Calculated properties

Within r²SCAN-D4//ωB97X-D3(BJ), the gas-phase dissociation GeO(OH)2 → GeO(OH) + OH (remark: not checked against measurements) is found to have a bond dissociation energy at 0 K of 3.71 eV.
Within ωB97M-V//ωB97X-D3(BJ), the gas-phase dissociation IrCp(CO)(PMe3) → IrCp(CO) + PMe3 (remark: not checked against measurements; a ground state's spin is unsure) is found to have a bond dissociation energy at 0 K of 3.09 eV.
Within PBE0-D3(BJ)//ωB97X-D3(BJ), the dissociation of WOBr4 into WBr4 and O in the gas phase (remark: not checked against measurements) is found to have a bond dissociation energy at 0 K of 5.75 eV.
the dissociation of MgH(OH) into Mg(OH) and H in the gas phase was studied in r²SCAN-D4//ωB97X-D3(BJ) (remark: not checked against measurements), where its bond dissociation energy at 0 K equals 2.83 eV.
the gas-phase dissociation NHSiMe3 → (CH3)3SiN + H (parent molecule: trimethylsilylaminyl radical) was studied in r²SCAN-D4//ωB97X-D3(BJ) (remark: not checked against measurements), where its bond dissociation energy at 0 K equals 4.06 eV.
the dissociation of PCl4 into PCl3 and Cl in the gas phase was studied in B2GP-PLYP-D3(BJ)//ωB97X-D3(BJ) (remark: not checked against measurements), where its bond dissociation energy at 0 K equals 0.91 eV.
Within r²SCAN-D4//ωB97X-D3(BJ), bond scission in a free AlF(OH) molecule to form AlF and OH (remark: not checked against measurements) is found to have a bond dissociation energy at 0 K of 3.52 eV.
the gas-phase dissociation RuH2F2 → RuHF2 + H was studied in CCSD(T)//ωB97X-D3(BJ) (remark: not checked against measurements), where its bond dissociation energy at 0 K equals 2.41 eV.
the gas-phase dissociation ZnCl2(AsH3) → ZnCl2 + AsH3 was studied in B2GP-PLYP-D3(BJ)//ωB97X-D3(BJ) (remark: not checked against measurements), where its bond dissociation energy at 0 K equals 0.36 eV.
the dissociation of InI2 into InI and I in the gas phase was studied in B2GP-PLYP-D3(BJ)//ωB97X-D3(BJ) (remark: not checked against measurements), where its bond dissociation energy at 0 K equals 0.99 eV.
the dissociation of VOCl into VCl and O in the gas phase was studied in CCSD(T)//ωB97X-D3(BJ) (remark: not checked against measurements; some of this molecule's thresholds have a large triples correction), where its bond dissociation energy at 0 K equals 6.80 eV.
the dissociation of MoCl5 into MoCl4 and Cl in the gas phase was studied in CCSD(T)//ωB97X-D3(BJ) (remark: not checked against measurements; some of this molecule's thresholds have a large triples correction), where its bond dissociation energy at 0 K equals 1.85 eV.
Within PBE0-D3(BJ)//ωB97X-D3(BJ), the gas-phase dissociation TiCp2Me → TiCp2 + CH3 (remark: not checked against measurements) is found to have a bond dissociation energy at 0 K of 2.06 eV.
Within r²SCAN-D4//ωB97X-D3(BJ), the gas-phase dissociation Ir(CNMe) → Ir + CNMe (CNMe: methyl isocyanide) (remark: not checked against measurements) is found to have a bond dissociation energy at 0 K of 3.11 eV.
the dissociation of GeHF into GeH and F in the gas phase was studied in ωB97M-V//ωB97X-D3(BJ) (remark: not checked against measurements), where its bond dissociation energy at 0 K equals 5.28 eV.
the dissociation of AlCl2Br into AlCl2 and Br in the gas phase was studied in B2GP-PLYP-D3(BJ)//ωB97X-D3(BJ) (remark: not checked against measurements), where its bond dissociation energy at 0 K equals 4.20 eV.
the gas-phase dissociation Mo(allyl)(CO) → Mo(allyl) + CO was studied in PBE0-D3(BJ)//ωB97X-D3(BJ) (remark: not checked against measurements; a ground state's spin is unsure), where its bond dissociation energy at 0 K equals 1.72 eV.
the gas-phase dissociation EtCOOH → CH3CHC(O)OH + H (parent molecule: propionic acid) was studied in ωB97M-V//ωB97X-D3(BJ) (remark: not checked against measurements), where its bond dissociation energy at 0 K equals 3.93 eV.
the gas-phase dissociation Mg(NH2)(OtBu) → Mg(OtBu) + NH2 was studied in PBE0-D3(BJ)//ωB97X-D3(BJ) (remark: not checked against measurements), where its bond dissociation energy at 0 K equals 3.34 eV.
the dissociation of C2F5Cl into CF3CFCl and F in the gas phase (parent molecule: chloropentafluoroethane) was studied in r²SCAN-D4//ωB97X-D3(BJ) (remark: not checked against measurements), where its bond dissociation energy at 0 K equals 4.81 eV.
Within r²SCAN-D4//ωB97X-D3(BJ), Sn(OH) → Sn + OH (gas phase) (remark: not checked against measurements; an atom's spin-orbit lowering may be too small) is found to have a bond dissociation energy at 0 K of 3.72 eV.
the gas-phase dissociation AlH2(OMe) → AlH(OMe) + H was studied in B2GP-PLYP-D3(BJ)//ωB97X-D3(BJ) (remark: not checked against measurements), where its bond dissociation energy at 0 K equals 3.51 eV.
Within B2GP-PLYP-D3(BJ)//ωB97X-D3(BJ), the dissociation of RhOBr into RhBr and O in the gas phase (remark: not checked against measurements) is found to have a bond dissociation energy at 0 K of 4.04 eV.
the gas-phase dissociation InH3(SMe2) → InH3 + Me2S was studied in CCSD(T)//ωB97X-D3(BJ) (remark: not checked against measurements), where its bond dissociation energy at 0 K equals 0.66 eV.